DFT results

## SnGe2Si3N8 (Pm), neutral N vacancy (site 6 of 8), 28-atom cell
r2SCAN meta-GGA results
calculated gap between filled and empty levels: 0.000 eV

## Li2O (Fm-3m), Be substituting for Li, 1 in 32
CAM-B3LYP results
calculated gap between filled and empty levels: 0.000 eV

## Ba3NiO4 (R-3c), La substituting for Ba, 1 in 12
MN15 results
calculated gap between filled and empty levels: 3.584 eV
net spin moment of the cell: 7 μB
largest spin moment on one atom: 1.476 μB

## Si<sub>7</sub>Ge<sub>3</sub>Sn<sub>4</sub> (P1)
WC results
calculated gap between filled and empty levels: 0.000 eV

## tetragonal VLaO<sub>4</sub> (I4<sub>1</sub>/amd), potassium replacing vanadium (K<sub>V</sub>), on 1 of 6 sublattice sites
HSE06 hybrid DFT results
calculated gap between filled and empty levels: 2.442 eV
net spin moment of the cell: 4 μB
largest spin moment on one atom: 0.862 μB

## Cu2ZnGeTe4 (I-4)
B3LYP results
calculated gap between filled and empty levels: 0.892 eV

## vanadium gallium carbide V<sub>3</sub>Ga<sub>2</sub>C (P4<sub>1</sub>32)
DFT (PBEsol) results
calculated gap between filled and empty levels: 0.000 eV

## yttrium cadmium selenide Y<sub>2</sub>CdSe<sub>4</sub> (I4<sub>1</sub>/amd), bismuth replacing selenium (Bi<sub>Se</sub>), on 1 of 16 sublattice sites
HSE06 hybrid DFT results
calculated gap between filled and empty levels: 0.000 eV

## alpha-V<sub>2</sub>O<sub>5</sub>, germanium replacing oxygen (Ge<sub>O</sub>) (1-fold site), on 1 of 20 sublattice sites
HSE06 hybrid DFT results
calculated gap between filled and empty levels: 0.729 eV
net spin moment of the cell: 4 μB
largest spin moment on one atom: 0.985 μB

## chalcopyrite AlAgS<sub>2</sub> (I-42d), tin replacing silver (Sn<sub>Ag</sub>), on 1 of 8 sublattice sites
BEEF-vdW results
calculated gap between filled and empty levels: 0.000 eV

## In5P2As2Sb (Cm), Sn substituting for In (next to 2 As and 2 P), 1 in 15
HSE06 hybrid DFT results
calculated gap between filled and empty levels: 0.000 eV

## indium gallium aluminum antimonide In<sub>2</sub>GaAlSb<sub>4</sub> (Pm), neutral vacancy on the antimony sublattice (V<sub>Sb</sub>) (site 5 of 8), supercell size: 32 atoms
HSE06 hybrid DFT results
calculated gap between filled and empty levels: 0.000 eV

## calcium aluminum oxide Ca<sub>2</sub>Al<sub>2</sub>O<sub>5</sub> (Ima2), silver replacing aluminum (Ag<sub>Al</sub>) (6-fold site), with 25% silver
HISS results
calculated gap between filled and empty levels: 2.878 eV

## Si<sub>6</sub>C<sub>5</sub>Ge (C222), neutral vacancy on the carbon sublattice (V<sub>C</sub>) (site 2 of 3), supercell size: 72 atoms
DFT-LDA results
calculated gap between filled and empty levels: 0.062 eV

## α-FeBiO<sub>3</sub>, platinum replacing bismuth (Pt<sub>Bi</sub>), on 1 of 8 sublattice sites
r2SCAN meta-GGA results
calculated gap between filled and empty levels: 0.000 eV

## TiGeO<sub>4</sub> (P2/c), erbium replacing titanium (Er<sub>Ti</sub>), on 1 of 4 sublattice sites
HSE06 hybrid DFT results
calculated gap between filled and empty levels: 0.273 eV
net spin moment of the cell: 4 μB
largest spin moment on one atom: 3.058 μB

## strontium calcium lead telluride SrCa<sub>2</sub>PbTe<sub>4</sub> (P2/m), bismuth replacing tellurium (Bi<sub>Te</sub>) (next to 3 Ca, 1 Pb and 2 Sr), on 1 of 16 sublattice sites
DD-PBE0 results
remark: doubtful: the step to a band edge, which was taken from another method's bands, may not hold here
calculated gap between filled and empty levels: 0.000 eV

## Cu2HgSnS4 (I-42m)
DFT-LDA results
calculated gap between filled and empty levels: 0.033 eV

## Ge<sub>2</sub>Sb<sub>4</sub>SeTe<sub>7</sub> (Pm), neutral antimony antisite on the germanium site (Sb<sub>Ge</sub>) (site 1 of 2), supercell size: 28 atoms
DFT-LDA results
calculated gap between filled and empty levels: 0.000 eV

## perovskite TiYO<sub>3</sub>
HISS results
calculated gap between filled and empty levels: 3.497 eV
largest spin moment on one atom: 0.759 μB
measured: ordered moment 0.77 μB (powder, for Ti, low temperature, neutron diffraction)

## lead cadmium tin selenide PbCdSn<sub>2</sub>Se<sub>4</sub> (P2/m), chlorine replacing selenium (Cl<sub>Se</sub>) (next to 1 Cd, 2 Pb and 3 Sn), on 1 of 16 sublattice sites
HSE06 hybrid DFT results
calculated gap between filled and empty levels: 0.000 eV

## VKS<sub>2</sub>O<sub>8</sub> (C2/m)
HSE03 results
calculated gap between filled and empty levels: 2.514 eV
largest spin moment on one atom: 1.675 μB

## ScGeSb<sub>3</sub>Te<sub>7</sub> (P3m1), silicon replacing antimony (Si<sub>Sb</sub>) (site 3 of 3), on 1 of 9 sublattice sites
r2SCAN+rVV10 results
remark: doubtful: the moment doesn't fit the electron count, so bands are partly filled on this k-mesh
calculated gap between filled and empty levels: 0.000 eV

## calcium indium vanadium fluoride CaInVF<sub>6</sub> (P312)
r2SCANh results
calculated gap between filled and empty levels: 2.454 eV
largest spin moment on one atom: 1.656 μB